Calculated properties

1. cubic barium difluoride in Fm-3m: GGA-PBEsol (remark: doubtful) crystal density 4.967 g/cm³; vs measured: density 4.88 g/cm³ (fluorite, single crystal, theoretical (X-ray) density)